DFT results

DFT (PBEsol) run on V-Ga compound VGa (Cmcm) (remark: without LO-TO splitting) finished: highest Γ-point phonon frequency = 315 cm-1
PBE0 run on Cs2Pd2PtSe4 (cesium palladium platinum selenide) (Fmmm), +1.5% (010) biaxial strain finished: calculated minimum vertical band gap = 2.812 eV
r2SCAN meta-GGA run on Ti-Pd compound Ti8Pd (I4/mmm) finished: cell volume per atom = 16.6 Å3/atom
r2SCAN meta-GGA run on BaIr2P2 (I4/mmm), on the lattice of BaIr2As2 finished: electronic density of states near the Fermi level (within about 0.2 eV) = 0.528 states/eV per atom, intraband plasma frequency ωp (isotropic average) = 4.127 eV, ħω_p,ab = 4.244 eV, ωp ∥ c = 3.883 eV, orientation-averaged ρλ product = 15.85 10⁻¹⁶ Ω m², in-plane ρ0 × λ (⊥ c) = 15.26 10⁻¹⁶ Ω m²